| Compound | Space group | Case | Functional | Result | experiment |
|---|---|---|---|---|---|
| In1 Ni5 V1 | P4/mmm | neutral antisite indium on the vanadium sublattice (In_V), vs. pure elements, 28 atoms/cell | DFT-PBEsol | formation energy 1.18 eV | - |
| zinc-blende GaP | F-43m | - | HISS+SOC | calculated widest gap near the Fermi level 2.534 eV; calculated gap between filled and empty levels 2.534 eV | band gap 2.35 eV |
| Al4 P1 Sb3 | R3m | - | DFT (LDA) | calculated widest gap near the Fermi level 0.235 eV; calculated gap between filled and empty levels 0.235 eV | - |
| Al6 Nb3 Pt2 W1 | R3m | - | DFT-PBEsol | density of states within about 0.4 eV of the Fermi level 0.406 states/eV per atom; shear modulus (Hill average) 119.8 GPa; Young's modulus (Hill average) 296.2 GPa; highest zone-centre vibration of the computed cell 560.7 cm⁻¹; energy of mixing from W2PtAl3 and Nb2PtAl3 in the R-3m structure -16.74 meV/atom; Poisson's ratio (Hill average) 0.236 | - |
| Bi1 Lu1 O4 | I4_1/a | - | DFT-HSE06 | calculated band gap 2.48 eV | - |
| Cu1 Pd2 Pt1(001) slab | Cmcm | film thickness 5.7 Å | DFT-PBEsol | density of states within about 0.2 eV of the Fermi level 1.527 states/eV per atom | - |
| B3 N6 Na1 Pb2 Sr2 | Fmmm | - | DFT-r2SCAN | elastic Debye temperature 363.1 K | - |
| Ca6 Ge1 N6 Si1 | R3 | - | PET-OMAD-S (machine-learned potential) | formation energy -1.10 eV/atom | - |
| ScTiTaO6 | P42nm | - | DFT-PBEsol | elastic constant C13 146.9 GPa; elastic constant C33 462.7 GPa; elastic constant C44 95.26 GPa; Poisson's ratio (Hill average) 0.299; longitudinal speed of sound in a polycrystal 7.616 km/s; transverse speed of sound in a polycrystal 4.077 km/s | - |
| Ti8In | I4/mmm | (001) surface, 3.9 Å film | DFT-PBEsol | surface energy 1.73 J/m2 | - |
| Cl2 H2 Mg1 O1 | Pnma | selenium dopant on a chlorine site (SeCl) (4-fold site), x_Se = 12.5% | DFT-r2SCAN | lattice constant a 9.003 Å; lattice constant b 3.537 Å; lattice constant c 11.57 Å; mean distance from the doped site to its 2 nearest neighbours 2.314 Å; change in volume per atom 1.363 % | - |
| Pb4 S1 Se4 Sn1(11-20) slab | R3m | film thickness 8.5 Å | rev-vdW-DF2 | ionization energy 4.69 eV | - |